Computed values

Compound, Space group, Theory, Remark, Energy of formation [eV/atom]
Ba3CaSbTe2Cl, Immm, r2SCAN, -, -1.93
cubic LiTiPdTl, "F-43m, #216", r2SCAN, -, -0.33
tetragonal Ba2HfS2Se2, "I4/mmm, #139", rVV10+SOC, -, -2.00
orthorhombic RhCuAg4, "Pmmm, #47", N12, -, 0.15
CaPdAuAg, I-4m2, r2SCAN+SOC, -, -0.49
Sr3Ca3SnS8, R-3m, LDA, doubtful: it includes the strain energy of another functional's geometry, -1.93
trigonal Ba3Hg2Cd2As4, "P-3m1, #164", MACE-MPA-0 (machine-learned potential), -, -0.64
rhombohedral MgSc2SnO6, "R3, #146", SevenNet-0 (machine-learned potential), -, -2.82